Mn2PtNi5 [Cmmm], -1% uniaxial strain along [100] / PBEsol / V/N 11.4 Å³ per atom
In2GaAlP4 [Cm], cell parameters taken from In2GaAlAs4 / PBE / electron effective mass 0.04 m_0
HfNbSe4 [P-4m2] / PBEsol / ρ_calc 7.430 g/cc / average nearest-neighbor distance 2.628 angstrom / a-axis lattice constant 4.499 angstrom / length of lattice vector c 6.486 angstrom / average distance from the Se site to its first coordination shell 2.975 angstrom
chalcopyrite MgSiP2 [I-42d] / PBE / a-axis lattice constant 5.746 angstrom / length of lattice vector c 10.25 angstrom / ρ_calc 2.244 g/cc / average nearest-neighbor distance 2.338 angstrom; vs observed: a = 5.718 Å (chalcopyrite, 298 K), density = 2.296 g/cm³ (chalcopyrite, X-ray)
HfZrO4 [P-4m2] / TPSS / formation enthalpy -3.53 eV per atom
ZrHf7Si8 [Pmmm] / PET-OMAD-S (machine-learned potential) / V/N 17.2 Å³ per atom
SnSi4C5 [R3m], P = 6 GPa / r2SCAN / computed energy gap 1.34 eV
GeSi11 [P3m1] / PBEsol / electron effective mass 0.27 m_0
WMoTe4, freestanding sheet, +2.4% equibiaxial in-plane strain / PET-MAD-S 1.6 (machine-learned potential) / total energy per atom referenced to zero strain 13.57 meV per atom / mean in-plane 2D stress (positive = tensile) 2.459 N/m
TaVS5 [P2/m] / PET-MAD-S 1.6 (machine-learned potential) / lowest Γ-point phonon frequency excluding acoustic modes (imaginary reported as negative) 40.34 1/cm
CsAg3O2 [P-3m1] / PBE (remark: without LO-TO splitting) / top zone-centre optical mode 495 1/cm
α-Ga2O3 [R-3c], +0.75% uniaxial deformation along [1-100] / PBEsol / total energy per atom referenced to zero strain 0.446 meV per atom / applied uniaxial stress (σ > 0 for tension) 2.086 GPa
Sn5Si7 [P3m1] / SevenNet-l3i5 (machine-learned potential) (remark: without LO-TO splitting) / top zone-centre optical mode 411 1/cm
La2LuAlO6 [C2/m] / LDA / computed smallest direct gap 3.896 eV
GeSi7 [P-4m2] / LDA / V/N 20.2 Å³ per atom
tetragonal PbTiO3 [P4mm] / AM05 / m_h* (harmonic average over directions) 0.457 m_0